crystal, system, theory, remark, result
amorphous SiO_x network with stoichiometry x = 1.75 (represented by Si40O70), "reaction Si-Si + HF → Si-F + H-Si of one molecule with one Si-Si bond, at the bond giving the lowest saddle point located", r²SCAN on r²SCAN+rVV10 geometries, "barely checked against measurements; the glass is a bond-switching model; probably about 0.2 eV too low, to judge by coupled cluster on molecules; a higher saddle may lie on the way", E_act with respect to the molecule's most favorable state next to the bond 1.51 eV
(101) face of low cristobalite (SiO2) bearing 4.9 Cl atoms per nm², "etch step (*O)3SiCl + HF(g) + NH3(g) → (*O)3SiF + HCl(g) + NH3(g) (HF replacing Cl, with NH3 as the proton's relay), in-plane cell area of 1.63 nm²", HSE06-D3(BJ)//r²SCAN+rVV10 with a CCSD(T) cluster correction, r2SCAN+rVV10 missed its lab check on barriers, activation barrier relative to the adsorbed reactants 0.33 eV; ETS (relative to separated reactants) -0.49 eV; overall activation barrier including desorption (largest uphill energy difference from any state to a later one) 0.56 eV
"2×1-reconstructed Si(001), otherwise H-terminated", "reaction SbH3(g) → SbH2* + H* (dissociative adsorption) at the two atoms of one dimer (bare Ge and bare Ge), surface supercell of 2.36 nm²", rev-vdW-DF2//r²SCAN+rVV10, r2SCAN+rVV10 missed its lab check on barriers, activation barrier relative to the adsorbed state 0.46 eV; TS energy vs. separated reactants -0.20 eV; reverse activation energy 1.72 eV
bare monoclinic ZrO2(-111), "etch step CCl4(g) → CCl3 (near the surface, with no covalent bond to it) + Cl (on 1 Zr), where the CCl3 is held as a cation (CCl4 breaking its C-Cl bond), 1.33 nm² cell", r²SCAN+rVV10, not checked against measurements, activation barrier relative to the adsorbed state 1.07 eV; ETS relative to the separated reactants 0.25 eV; reverse activation energy 0.13 eV; overall barrier (largest rise from any state to a later one) 1.07 eV
amorphous HfO2 with 6.7 OH per nm², "reaction O-H* + Hf(NEtMe)4 → O-Hf(NEtMe)3* + HNEtMe (Hf(NEtMe)4 = tetrakis(ethylmethylamido)hafnium) at a full inhibitor layer of trimethoxy(propyl)silane (bound by Si(nPr)(OMe)3 + H* → SiC5H13O2* + CH4O; 2.5 per nm²), less one molecule per cell,, 1.19 nm² cell", optB88-vdW//r²SCAN+rVV10, not checked against measurements; crowded by its periodic images; one patch of a glass that a learned potential made, activation energy from the adsorbed state 1.31 eV
PSG with a 1:8 P:Si atomic ratio (modeled as Si32P4O74), "reaction P-O + HF → P-F + H-O of one molecule with one P-O bond, for one 1.58 Å P–O bond chosen for its low-energy transition state, attacked P coordinated by 4 O, leaving O by 2 P, P–O–P angle 132°", rev-vdW-DF2 on r²SCAN+rVV10 geometries, "barely checked against measurements; the glass is a bond-switching model; other bonds change too; probably about 0.2 eV too low, to judge by coupled cluster on molecules; the highest of 3 saddles; the molecule is no longer intact at the start; the H passes by way of another atom; a higher saddle may lie on the way", E_act with respect to the molecule's most favorable state next to the bond 0.83 eV
anatase TiO2(101) without adsorbates, "etch step *Ti + *OH + HF(g) → *Ti-F + H2O(g) (HF turning OH into H2O; once the site has reacted with 1 HF), cell area 1.16 nm²", HSE06-D3(BJ)//r²SCAN+rVV10, not checked against measurements; the barrier may be largely the molecule's release from another site, "activation barrier relative to the adsorbed state 0.37 eV; ETS relative to the separated reactants -0.34 eV; activation energy of the reverse reaction, measured from the adsorbed products 0.63 eV"
otherwise hydrogen-terminated 4H-SiC(000-1) surface with steps one bilayer high, "reaction AlCl3(g) → AlCl2* + Cl* (dissociative adsorption; AlCl2 goes to the Si atom and Cl to the C atom) at an atom of a step's edge and a top atom bonded to it (bare Si and bare C), surface supercell of 2.62 nm²", HSE06-D3(BJ)//r²SCAN+rVV10 with a ωB97M-V cluster correction, r2SCAN+rVV10 missed its lab check on barriers, activation barrier relative to the adsorbed state 3.44 eV; TS energy vs. separated reactants -0.09 eV; reverse activation energy 1.07 eV
β-Si3N4(0001) with surface group densities of 6.0 nm⁻² for NH2 and 6.0 nm⁻² for NH, "etch step (*N)2(*NH)Si(OH) + HF(g) → (*N)(*NH)SiF(OH) + *NH (HF breaking the Si-N back bond (to *N)), in-plane cell area of 1.50 nm²", rev-vdW-DF2//r²SCAN+rVV10, r2SCAN+rVV10 missed its lab check on barriers; a higher saddle may lie on the way, activation barrier relative to the adsorbed reactants 1.86 eV; ETS (relative to separated reactants) 1.18 eV; reverse activation energy 0.99 eV
"Si(111), with one H on each top Si atom", "etch step (*Si)3SiBr + HF(g) → (*Si)2SiBrF + *SiH (HF breaking the Si-Si back bond), 1.15 nm² cell", HSE06-D3(BJ)//r²SCAN+rVV10, r2SCAN+rVV10 missed its lab check on barriers; other bonds change too, activation barrier relative to the adsorbed reactants 2.29 eV; ETS (relative to separated reactants) 2.08 eV; reverse activation energy 2.03 eV
bare (110) face of molybdenum, "reaction [C5H7O2]* + Mo(C6H6)2 → [C5H7O2]Mo(C6H6)* + C6H6 at a full inhibitor layer of acetylacetone (enol) (bound by Hacac → C5H7O2* + ½ H2; 3.3 per nm²), less one molecule per cell,, supercell area of 1.54 nm²", optB88-vdW//r²SCAN+rVV10, "not checked against measurements; from a constrained structure, not a true saddle; the constraint may raise the top", activation energy from the adsorbed state 2.49 eV
bare (0001) face of cobalt, "reaction C6H17N2Si* + H2O → SiMe2(NMe2)2 + OH* at a full inhibitor layer of bis(dimethylamino)dimethylsilane (bound by SiMe2(NMe2)2 → SiC6H17N2* + ½ H2; 0.7 per nm²), supercell area of 1.47 nm²", optB88-vdW//r²SCAN+rVV10, r2SCAN+rVV10 missed its lab check on layers' densities and losses, activation energy from the adsorbed state 1.03 eV; apparent activation energy relative to the separated reactants 0.61 eV; E(adsorbed products) − E(separated reactants) -0.94 eV; reaction energy between isolated reactants and isolated products 0.29 eV; energy required to desorb the gaseous product 1.23 eV
H/Ge(110) at a coverage of one H on every top-layer Ge atom, "etch step (*Ge)(*GeH)2GeH + H2O(g) → (*Ge)(*GeH)GeH(OH) + *GeH2 (H2O breaking the Ge-Ge chain bond), in-plane cell area of 1.36 nm²", rev-vdW-DF2//r²SCAN+rVV10, r2SCAN+rVV10 missed its lab check on barriers, activation barrier relative to the adsorbed reactants 1.76 eV; ETS (relative to separated reactants) 1.63 eV; reverse activation energy 0.66 eV; overall energy barrier (largest rise from any state to a later one) 1.76 eV
(10-14) facet of MgCl2, "ligand transfer Cl* + H(Me2amd) → Me2amd* + HCl (Me2amd = N,N'-dimethylacetamidinate), which hands Me2amd to a top Mg atom (originally bonded to 5 Cl), cell area 1.56 nm²", r²SCAN+rVV10, this method missed its lab check on barriers; a lower path may exist; the saddle may be that of another motion, "activation barrier relative to the adsorbed state 2.13 eV; ETS relative to the separated reactants 0.67 eV; activation energy of the reverse reaction, measured from the adsorbed products 0.28 eV"
bare (0001) face of ruthenium, "reaction BuNH2 → C4H10N* + H* (by C-H scission; BuNH2 = butylamine), supercell area of 1.01 nm²", r²SCAN+rVV10, this method missed its lab check on barriers, activation energy from the adsorbed state 0.59 eV; apparent activation energy relative to the separated reactants -1.25 eV
"H/O/TiN(111) with a full O layer on the next-layer N sites and an H:O ratio of 1:3, H sitting on O", "reaction O-H* + RuO4 → O* and (RuO4·H)*, supercell area of 0.93 nm²", r²SCAN+rVV10, this method missed its lab check on barriers; includes a rearrangement of the surface, activation energy from the adsorbed state 0.01 eV
otherwise bare AlAs(110), "reaction AsH3(g) + CH3* → AsH2* + CH4(g) (exchange with a surface group; the molecule's H atom bonds to the surface group's C atom, and the rest of the molecule stays on the surface) at a surface Al atom, H* on an As next to the site, 1.36 nm² cell", RPBE//r²SCAN+rVV10, not checked against measurements; the barrier may be largely the molecule's release from another site, activation barrier relative to the adsorbed state 1.66 eV; TS energy vs. separated reactants 1.38 eV; reverse reaction barrier relative to the adsorbed product state 1.59 eV
Cu2O(100) with 5.6 bridging OH per 100 Å² (model for the native oxide on copper), "reaction O-H* + Mo(cht)(CO)3 → O-Mo(CO)3(cht·H)* (Mo(cht)(CO)3 = tricarbonyl(cycloheptatriene)molybdenum), supercell area of 1.43 nm²", r²SCAN+rVV10, this method missed its lab check on barriers; a higher saddle may lie on the way, activation energy from the adsorbed state 0.65 eV; apparent activation energy relative to the separated reactants -0.33 eV
H/GaN(000-1), "reaction GaH(g) + H* → GaH2* (insertion in a surface bond) at a surface N atom, 0.75 ML H coverage, 1.05 nm² surface cell", ωB97M-V//r²SCAN+rVV10, not checked against measurements, activation barrier relative to the adsorbed state 1.58 eV; TS energy vs. separated reactants 0.14 eV; reverse activation energy 1.65 eV
(100) facet of LiF, "ligand transfer F* + Al(CH3)3 → CH3* + AlF(CH3)2, which hands CH3 to a top Li atom (originally bonded to 5 F), cell area 1.18 nm²", RPBE//r²SCAN+rVV10, r2SCAN+rVV10 missed its lab check on barriers; a lower path may exist; no saddle was found; the ligand ends on another atom, activation barrier relative to the adsorbed state 1.73 eV
amorphous Al2O3 with 7.2 OH per nm², "reaction O-H* + Ru(PhEt)(Et-chd) → O-Ru(PhEt)(Et-chd·H)* (Ru(PhEt)(Et-chd) = (1-ethyl-1,4-cyclohexadiene)(ethylbenzene)ruthenium), 1.11 nm² cell", HSE06-D3(BJ)//r²SCAN+rVV10, r2SCAN+rVV10 missed its lab check on barriers; a lower path may exist; crowded by its periodic images; one patch of a glass that a learned potential made; the slab has a lower form, activation energy from the adsorbed state 1.68 eV; apparent activation energy relative to the separated reactants 0.32 eV
fluorinated hexagonal wurtzite (P6_3mc) ZnO(10-10) with 11.9 F/nm², "ligand transfer F* + SiBr4 → Br* + SiFBr3, which hands Br to a top Zn atom (originally bonded to 4 F and 1 O), cell area 1.34 nm²", HSE06-D3(BJ)//r²SCAN+rVV10, "r2SCAN+rVV10 missed its lab check on barriers; the surface is metastable, as it has a lower form", "activation barrier relative to the adsorbed state 0.43 eV; ETS relative to the separated reactants -0.24 eV; activation energy of the reverse reaction, measured from the adsorbed products 1.63 eV; maximum energy climb along the path through desorption, from any state to a later one 0.61 eV"